compound & symmetry & system & functional & remark & result \\
\hline
rock-salt HfN & - & neutral N_i, supercell of 32 atoms, under nitrogen-rich conditions & DFT-PBE & doubtful & formation energy 3.1 eV \\
In6PAs5 & P3m1 & - & DFT-PBE & - & lattice constant a 4.328 Å; lattice constant c 21.36 Å \\
ordered W0.5Mo0.5Si2(010) slab & Cmmm & 7.8 Å thick film & DFT-PBEsol & - & mean distance to the nearest neighbour 2.528 Å; distance between the film's outermost nuclei 6.318 Å; shortest distance between two atoms 2.512 Å \\
NbMoS3Se & P3m1 & Br_S (site 1 of 3), on 1 of 12 sublattice sites & r2SCAN+D3(BJ) & - & lattice constant a 3.299 Å; lattice constant c 12.38 Å; mean distance from the doped site to its 3 nearest neighbours 2.621 Å; change in volume per atom 0.728 % \\
ScTlSe2 & R-3m & (11-20) surface, 3.9 Å film & DFT-PBE & - & ionization potential 5.4 eV \\
GaAl & C2/m & (100) surface, 4.7 Å film & DFT-PBEsol & - & surface energy 0.7 J/m2 \\
half-Heusler TaRuSb & - & Ir_Ru, on 1 of 8 sublattice sites & MACE-MPA-0 (machine-learned potential) & - & substitution energy -0.2 eV \\
In9Al2GaAs12 & Cm & - & DFT-PBE & - & energy of mixing from In3AlAs4 and In3GaAs4 in the R3m structure 0.567 meV/atom \\
Cd3SeTe2 & P3m1 & neutral V_Cd (next to 3 Se and 1 Te), simulation box of 24 atoms & DFT-PBE & - & mean outward shift of the defect site's first shell of neighbours -0.090 Å; largest shift of a host atom 0.237 Å \\
Bi2Sb2S3Se3 & Cm & neutral V_Se (site 2 of 3), simulation box of 30 atoms & HSE06@PBE & - & calculated widest gap near the Fermi level 0.907 eV; calculated gap between filled and empty levels 0.907 eV \\
ordered Sc0.625In0.375N & Cmm2 & - & AM05 & doubtful: it includes the strain energy of another functional's geometry & formation energy -1.1 eV/atom \\
CoAuSi2 & Pmn21 & - & DFT-PBEsol & - & density of states within about 0.2 eV of the Fermi level 0.327 states/eV per atom \\